Simulation summary

At the r2SCAN level, Ce2NiS4 in P2_1/m, monoclinic shows an energy of formation of -1.81 eV per atom.

According to r2SCAN+rVV10, Cs2TeS4 in C2/m has an energy of formation of -0.79 eV per atom.

According to r2SCAN+rVV10, LiCa2InCl6 in R3, rhombohedral has an energy of formation of -2.26 eV per atom.

At the r2SCAN level, SrCu2SbAs in P4/nmm, tetragonal shows an energy of formation of -0.55 eV per atom.

At the r2SCAN+rVV10 level, C12H18O2 in P-1 shows an energy of formation of -0.22 eV per atom.

At the r2SCAN level, Y6C2AsS3 in C2/m, monoclinic shows an energy of formation of -1.70 eV per atom.

According to r2SCAN+rVV10, K2HgNpS4 in P2/m, monoclinic has an energy of formation of -1.33 eV per atom.

According to r2SCAN, BiZr3F15 in P-1, triclinic has an energy of formation of -3.73 eV per atom.

At the r2SCAN level, Ba2In7Ga in P-4m2, tetragonal shows an energy of formation of -0.50 eV per atom.

At the r2SCAN level, Y8AsP4S3 in R-3m, rhombohedral shows an energy of formation of -2.08 eV per atom.

At the r2SCAN+rVV10 level, Cs3LuAs2S8 in P-1, triclinic shows an energy of formation of -1.08 eV per atom.

According to r2SCAN, Mg3PdGa in Pmmn has an energy of formation of -0.39 eV per atom.

At the r2SCAN level, CuZrS3 in P2_1/m, monoclinic shows an energy of formation of -1.11 eV per atom.

According to r2SCAN+U, KMgPuBr6 in P-31c, trigonal has an energy of formation of -1.90 eV per atom.

According to r2SCAN+rVV10, C15H8ClFO2 in P-1, triclinic has an energy of formation of -0.19 eV per atom.

According to r2SCAN, Y2CrTcSi2C in Cm, monoclinic has an energy of formation of -0.67 eV per atom.